First-principles data

Formula	Space group	Theory	Directionally averaged Drude plasma energy [eV]
Sb3Te2	P-3m1	r2SCAN, from the Fermi surface	0.58
MnPd4Au4	I4/mmm	r2SCAN, from the Fermi surface	6.34
ZrNbN	P4/nmm	r2SCAN, from the Fermi surface	4.85
Rb2Ag3In	Pmma	r2SCAN, from the Fermi surface	2.12
half-Heusler MgPtSb	F-43m	r2SCAN, from the Fermi surface	6.35
LaCr2Si2C	P4/mmm	r2SCAN, from the Fermi surface	2.13
Pt3Pb2Te2	Pmmn	r2SCAN+rVV10, from the Fermi surface	3.14
TcRu2	Cmcm	r2SCAN, from the Fermi surface	7.17